DFT results

We ran r2SCAN on monoclinic NbLaSr2O6 [C2/m] and found that its mean distance from the Sr site to its 5 nearest neighbours is 2.562 Å.